Simulation summary

PBEsol, quasi-harmonic to first order gives HoRu2P2 (I4/mmm, No. 139) a linear thermal expansivity α averaged from 300 K to 1000 K using the PBEsol functional of 8.8 10⁻⁶/K, an αL (directional mean, 300 K, PBEsol) of 8.1 10⁻⁶/K and a mode-averaged Grüneisen parameter at 300 K calculated with the PBEsol functional of 1.83. PBEsol gives LuCoNi3P2 (Pmn2_1, No. 31) a magnetization M of 0.00 μ_B/atom.